Computed values

Cu₃NiSe₄ (copper nickel selenide) [I4̄2m, No. 121] by r2SCAN meta-GGA → average Bader volume of Cu 14.2 Å³, average Bader volume of Ni 13.4 Å³, average Bader volume of Se 25.8 Å³